Calculated properties

gaseous SiCl2I2 (name: dichlorodiiodosilane) was studied in binary-encounter-Bethe (BEB) theory on G0W0 levels//ωB97X-D3(BJ) (remark: not checked against measurements), where its incident electron energy at maximum ionization cross section equals 60 eV.
Within binary-encounter-Bethe (BEB) theory on G0W0 levels//ωB97X-D3(BJ), gaseous GeCl(OH)2 (name: chlorodihydroxogermanium) (remark: not checked against measurements) is found to have an incident electron energy at maximum ionization cross section of 78 eV.